First-principles data

HSE06 (partly with r2SCAN force constants) + T-matrix and Boltzmann transport predicts that a cobalt substitutional on silicon in 3C-SiC (F-43m, no. 216) (charge state +1, free-carrier scattering neglected) (remark: the same calculation in r2SCAN missed its lab check on dopants that give free carriers; the defect's scattering is probably a little low; may not be converged in the phonon mesh; from a small supercell, whose images affect the defect strongly) has a lattice thermal conductivity at 300 K (1e17 defects/cm³) of 540 W/(m K), a lattice thermal conductivity at 300 K (1e18 defects/cm³) of 530 W/(m K), a lattice thermal conductivity at 300 K (1e19 defects/cm³) of 462 W/(m K), a lattice thermal conductivity at 300 K (1e20 defects/cm³) of 286 W/(m K) and a lattice thermal conductivity at 300 K (1e21 defects/cm³) of 133 W/(m K).
r2SCAN + T-matrix and Boltzmann transport gives an antimony substitutional on aluminum in sapphire (Al2O3) (+2 charge state, excluding phonon scattering by free carriers, isotropic average) (remark: this method missed its lab check on dopants that give free carriers; the defect's scattering is probably a little low) a lattice thermal conductivity at 300 K (1e17 defects/cm³) of 39.5 W/(m K), a lattice thermal conductivity at 300 K (1e18 defects/cm³) of 39.3 W/(m K), a lattice thermal conductivity at 300 K (1e19 defects/cm³) of 37.6 W/(m K), a lattice thermal conductivity at 300 K (1e20 defects/cm³) of 28.6 W/(m K) and a lattice thermal conductivity at 300 K (1e21 defects/cm³) of 13.9 W/(m K).